crystal & space group & theory & volume [Å³/atom] \\
\hline
Zn$_3$Ni$_4$Co & #123 & r2SCAN & 11 \\
ZnCo$_2$Nb$_2$Ti$_5$ & #127 & r2SCAN & 16 \\
Pd$_5$RuSc$_6$ & #65 & r2SCAN & 18 \\
IrSnSe & #14 & r2SCAN & 20 \\